Simulation summary

Formula  Symmetry  Theory  Density of states within about 0.4 eV of the Fermi level [states/eV per atom]
AlSi2O6  C222  r2SCAN  0.588